With r2SCAN+rVV10, we obtain for a (010) slab of orthorhombic Ti3Ba4O10 (space group No. 64) a valence band maximum below the vacuum level of 3.8 eV.
Calculations on a (111) slab of monoclinic Al24Ga7MnN32 (space group No. 8) with r2SCAN yield a surface energy σ of 2.1 J/m^2.